DFT results

clean (110) facet of W, inhibitor layer of butyltrihydroxysilane (bound by Si(nBu)(OH)3 → SiC4H11O3* + ½ H2), 1.48 nm² supercell, coverage of 0.7 molecules/nm²
functional: r²SCAN+rVV10
⟨d(O–W)⟩ for bonds to the surface: 2.18 Å
mean q_B of the largest adsorbed fragment of each molecule: -0.71 e
shift in the slab cell's dipole moment on inhibitor coverage, relative to the uninhibited surface (positive end towards vacuum counted as positive): 0.54 e Å

amorphous WO3 with 4.1 OH per nm² (a model of tungsten's native oxide), inhibitor layer of ethanol (bound by EtOH + OH* → C2H5O* + H2O), 1.46 nm² cell, 0.7 molecules per nm²
functional: r²SCAN+rVV10
remark: one patch of a glass that a learned potential made; this layer may not form
⟨d(O–W)⟩ for bonds to the surface: 1.89 Å
mean q_B of the largest adsorbed fragment of each molecule: -0.46 e
shift in the slab cell's dipole moment on inhibitor coverage, relative to the uninhibited surface (positive end towards vacuum counted as positive): 0.17 e Å